Calculated properties

| Crystal | Symmetry | Functional | Remark | Energy per atom referenced to the I4/mmm structure [meV per atom] |
|---|---|---|---|---|
| RuIr3 | Pmmm | HSE12 | doubtful: it includes the strain energy of another functional's geometry | 1.09 |